When a (211)-oriented surface of Ca₃Zn₃Te₂O₁₂ in Ia-3d, No. 230 is calculated with DFT (r2SCAN), the surface energy is 1.58 J/m^2.

When a (120)-oriented surface of Be₂SiS₂Cl₄ in Ibam, No. 72 is calculated with DFT (r2SCAN), the surface energy is 0.03 J/m^2.